DFT results

r2SCAN+rVV10//rev-vdW-DF2 run on SiHCH3* → SiCH3* + H* on the Si-terminated (10-11) surface of hexagonal MoSi2 (remark: not checked against measurements) finished: reaction energy (each species adsorbed separately) = -0.59 eV
HSE06 on r2SCAN geometries run on non-crystalline In-Zn oxide of metal composition In:Zn = 1:1, O atom (bonded to 1 In and 2 Zn; 3.31 Å from the defect) at an O vacancy (charge +2; the missing O was bonded to 1 In and 3 Zn; nearest metals Zn at 2.0 Å, Zn at 2.2 Å, Zn at 2.5 Å, In at 2.6 Å and Zn at 3.4 Å) (remark: such values missed their lab check; a learned potential made the glass) finished: quadrupole coupling C_Q of ¹⁷O = 5.24 MHz